bilayer of H-WSTe (S-W-Te from the bottom) on H-WSTe (Te-W-S from the bottom) with its upper layer shifted 1/6 of the cell's long diagonal from AbA AbA stacking, sites lettered from the bottom, anions in capitals, AbA BcB is at 1/3
functional: r²SCAN+rVV10
remark: not checked against measurements
relative stacking energy (AbA BcB set to zero): 52.67 meV per unit cell
vertical distance between the nearest atomic planes of adjacent layers: 3.408 Å
electrostatic potential step Δφ across the slab (vacuum above minus below): -12.7 mV

AbA-CaC-stacked bilayer of Janus H-MoSTe (Te-Mo-S, bottom to top) on MoSe2, stacking order: bottom → top, anions: uppercase, in-plane lattices: strained to match
functional: HSE06-D3(BJ) on r²SCAN+rVV10 geometries
remark: not checked against measurements; sensitive to the layer spacing, which this method didn't relax
relative stacking energy (AbA BcB set to zero): -14.10 meV per unit cell

bilayer of H-MoSeTe (Se-Mo-Te from the bottom) midway between AbA BcB and AbA CaC stacking, bottom-up stacking notation, uppercase anions
functional: HSE06-D3(BJ) on r²SCAN+rVV10 geometries
remark: not checked against measurements; sensitive to the layer spacing, which this method didn't relax
relative stacking energy (AbA BcB set to zero): 42.05 meV per unit cell